With DFT (PBEsol), we obtain for a neutral Hf-site vacancy (site 2 of 2) in Hf₃TaFe₄ [P4/mmm, no. 123] (32-site supercell, all Δμ = 0 relative to the elemental phases) a defect formation energy of 3.50 eV.
Calculations on 4Hb-tantalum(IV) sulfide with optB88-vdW yield a N(E) within ~0.4 eV of EF of 0.545 states/eV per atom.
With PET-MAD-S 1.6 (machine-learned potential), we obtain for LuSc₃Nb₄Si₄ [I4mm, no. 107] a highest Γ-point phonon frequency of the simulation cell of 317.8 cm^-1.
With r²SCAN+SOC, we obtain for a neutral Si-site vacancy (next to 8 Mo, 1 Ta and 1 V) in TaVMo₈Si₆ [C2, no. 5] (calculated in a cell of 32 atoms) a N(E) within ~0.4 eV of EF of 0.614 states/eV per atom.